DFT results

With r²SCAN-L, we obtain for TiPtAg intermetallic (space group #10) a net magnetization of 0.3 μB per atom.
Calculations on Co3NiSiGe(100) surface (space group #31) (film 7.4 angstroms in thickness) with SOGGA yield a net magnetization of 0.4 μB per atom.
Calculations on a (11-20) slab of CoPt3 intermetallic (space group #166) (film 5.4 angstroms in thickness) with GGA-PBEsol yield a net magnetization of 0.7 μB per atom.
With HSE12s, we obtain for a (110) slab of Ni8Sb (nickel antimonide) (space group #139) (film 10.6 angstroms in thickness) a net magnetization of 0.8 μB per atom.
With N12, we obtain for Co5Ag3 intermetallic (space group #65) a net magnetization of 1.0 μB per atom.
Calculations on the (100) surface of BaMnFeAs2 (space group I-4m2) (3.9 Å film) with HSE03 yield a net magnetization of 1.4 μB per atom.
Calculations on Gd3Ni3Al2Ga (space group Amm2) with GGA-PBEsol yield a net magnetization of 2.4 μB per atom.
With HSE, we obtain for the (010) surface of La2Mn2CGe2 (space group C2/m) (6.1 Å film) a net magnetization of 1.0 μB per atom.